Computed values

When Al3NP2 [Imm2] is calculated with MACE-MPA-0 (machine-learned potential), the bulk elastic modulus is 115 GPa.

We ran PET-OMat-S (machine-learned potential) on BaCuGa2 [R-3m] and found that its bulk elastic modulus is 43 GPa.